Task: estimate the r2SCAN result for Cr3Se2S2 (space group C2/m).
Answer: elastic constant (C11) 140 GPa, elastic constant (C12) 39.6 GPa, elastic constant (C13) 50.5 GPa, elastic constant (C22) 153 GPa, elastic constant (C23) 56.3 GPa and elastic constant (C33) 127 GPa